Ta3W2Ir (space group P4/mmm); DFT-r2SCAN; field gradient Vzz (Ir) -25.4 ×10²¹ V/m²; field gradient's asymmetry (Ir) 0.00; quadrupole coupling size (Ir) 502 MHz; highest NQR line (Ir) 251 MHz
tetragonal VNi2Pt (space group I-4m2, #119); DFT-r2SCAN (remark: The state that began with all its spins parallel has lost its moments, and lies 7.0 meV per spin above this order in r2SCAN, which is far less than parallel spins do in the model. So its spins don't follow the model, and none of these values can be relied on); mean spins by Hirshfeld partitioning (V) 0.66 μB
Sn7GeO16 (space group Immm), interstitial Ge, in the growth that favours it most; r2SCAN with HSE06 band edges (remark: further charges may be stable); formation energy with Fermi level at valence band top (charge +2) -1.92 eV; formation energy with Fermi level at valence band top (charge +1) 0.83 eV
orthorhombic TiRhAu (space group Imm2, #44), 197Au Mössbauer spectroscopy; DFT-r2SCAN; quadrupole splitting (Au) -2.29 mm/s; field gradient Vzz (Au) -21.2 ×10²¹ V/m²; field gradient's asymmetry (Au) 0.34
Hg(NO3)(OH) (space group P21/c), H vacancy; r2SCAN+rVV10 with HSE06 band edges; unpaired electrons (charge +1) 0.00; unpaired electrons (charge 0) 1; unpaired electrons (charge -1) 0.00
monoclinic Ca8P2N3 (space group C2/m, #12); DFT-r2SCAN; electrons per atom (filled shells, P 3p) 4.9; band centre from the valence band top (filled shells, P 3p) -2.11 eV; electrons per atom (filled shells, N 2p) 4.9; band centre from the valence band top (filled shells, N 2p) -2.19 eV
tetragonal Pd4Au4Bi (space group I4/mmm, #139); DFT-r2SCAN; quadrupole coupling size (Au) 118 MHz; highest NQR line (Au) 59.2 MHz
monoclinic lithium triniobate (space group P21/c, #14), valence-band holes; HSE06+SOC; Seebeck coefficient at 300 K (doping 1e+21 per cm³) 115 μV/K
monolayer MoS2/AuAl2(111); r2SCAN+rVV10; change of vacuum level on adding the sheet 0.359 eV
monoclinic BaMoO3(SeO3) (space group P21/c, #14), vanadium substituting for molybdenum, under the most favorable growth conditions for the defect; r2SCAN with HSE06 band edges; formation energy with Fermi level at valence band top (charge +1) -0.66 eV; formation energy with Fermi level at valence band top (charge 0) 1.76 eV; formation energy with Fermi level at valence band top (charge -1) 3.07 eV
Hf3Zr3AuSb2 (space group P-62m), 197Au Mössbauer spectrum; DFT-r2SCAN; quadrupole splitting (Au) 0.95 mm/s; field gradient Vzz (Au) 8.96 ×10²¹ V/m²; field gradient's asymmetry (Au) 0.00
Cu(BF4)2 (space group C2/m); r2SCAN+rVV10; rms displacement at 298 K (F, a) 0.151 Å; rms displacement at 298 K (F, b) 0.182 Å; rms displacement at 298 K (F, c) 0.152 Å